First-principles data

| compound | space group | method | result |
|---|---|---|---|
| SrMnSi2O6 | C2/c | r²SCAN+U | rms displacement along one axis at 0 K (Sr) 0.041 Å; rms displacement along one axis at 0 K (Mn) 0.043 Å; rms displacement along one axis at 0 K (Si) 0.041 Å; rms displacement along one axis at 0 K (O) 0.056 Å |
| BaAgP | P63/mmc | r²SCAN+rVV10 | rms displacement along one axis at 0 K (Ba) 0.039 Å; rms displacement along one axis at 0 K (Ag) 0.043 Å; rms displacement along one axis at 0 K (P) 0.055 Å |
| CaCN2 | R-3m | DFT-r2SCAN | rms displacement along one axis at 0 K (Ca) 0.050 Å; rms displacement along one axis at 0 K (C) 0.059 Å; rms displacement along one axis at 0 K (N) 0.065 Å |
| monoclinic La<sub>2</sub>MgVO<sub>6</sub> | P2<sub>1</sub>/c | r²SCAN+U | rms displacement along one axis at 0 K (La) 0.034 Å; rms displacement along one axis at 0 K (Mg) 0.046 Å; rms displacement along one axis at 0 K (V) 0.036 Å; rms displacement along one axis at 0 K (O) 0.058 Å |
| orthorhombic Na<sub>2</sub>UO<sub>2</sub>(BO<sub>3</sub>) | Cmcm | r²SCAN+U | rms displacement along one axis at 0 K (Na) 0.077 Å; rms displacement along one axis at 0 K (U) 0.027 Å; rms displacement along one axis at 0 K (B) 0.054 Å; rms displacement along one axis at 0 K (O) 0.066 Å |
| gamma TiAl | - | DFT-r2SCAN | rms displacement along one axis at 0 K (Ti) 0.043 Å; rms displacement along one axis at 0 K (Al) 0.050 Å |
| orthorhombic BaGa<sub>2</sub>Se<sub>2</sub>S<sub>2</sub> | Cccm | r²SCAN+rVV10 | rms displacement along one axis at 0 K (Ba) 0.043 Å; rms displacement along one axis at 0 K (Ga) 0.045 Å; rms displacement along one axis at 0 K (Se) 0.045 Å; rms displacement along one axis at 0 K (S) 0.055 Å |
| cubic CoNi<sub>7</sub> | Fm-3m | DFT-r2SCAN | rms displacement along one axis at 0 K (Co) 0.038 Å; rms displacement along one axis at 0 K (Ni) 0.038 Å |
| moganite-type AlPO4 | P2/c | DFT-r2SCAN | rms displacement along one axis at 0 K (Al) 0.046 Å; rms displacement along one axis at 0 K (P) 0.042 Å; rms displacement along one axis at 0 K (O) 0.062 Å |
| TbNiIn2 | Cmcm | DFT-r2SCAN | rms displacement along one axis at 0 K (Tb) 0.036 Å; rms displacement along one axis at 0 K (Ni) 0.046 Å; rms displacement along one axis at 0 K (In) 0.038 Å |
| 2H-NbSe<sub>2</sub> | - | r²SCAN+rVV10 | rms displacement along one axis at 0 K (Nb) 0.035 Å; rms displacement along one axis at 0 K (Se) 0.039 Å |
| trigonal BiRhTiO<sub>6</sub> | P312 | DFT-r2SCAN | rms displacement along one axis at 0 K (Bi) 0.029 Å; rms displacement along one axis at 0 K (Rh) 0.031 Å; rms displacement along one axis at 0 K (Ti) 0.044 Å; rms displacement along one axis at 0 K (O) 0.056 Å |
| PbIn2S4 | Pnma | DFT-r2SCAN | rms displacement along one axis at 0 K (Pb) 0.042 Å; rms displacement along one axis at 0 K (In) 0.041 Å; rms displacement along one axis at 0 K (S) 0.053 Å |
| Ba3SmInS6 | R-3c | r²SCAN+rVV10 | rms displacement along one axis at 0 K (Ba) 0.039 Å; rms displacement along one axis at 0 K (Sm) 0.035 Å; rms displacement along one axis at 0 K (In) 0.038 Å; rms displacement along one axis at 0 K (S) 0.054 Å |
| Cd2Sn2SbP3 | C2 | r²SCAN+rVV10 | rms displacement along one axis at 0 K (Cd) 0.046 Å; rms displacement along one axis at 0 K (Sn) 0.040 Å; rms displacement along one axis at 0 K (Sb) 0.040 Å; rms displacement along one axis at 0 K (P) 0.051 Å |
| hexagonal Ti<sub>4</sub>SiN<sub>3</sub> | P6<sub>3</sub>/mmc | DFT-r2SCAN | rms displacement along one axis at 0 K (Ti) 0.038 Å; rms displacement along one axis at 0 K (Si) 0.056 Å; rms displacement along one axis at 0 K (N) 0.049 Å |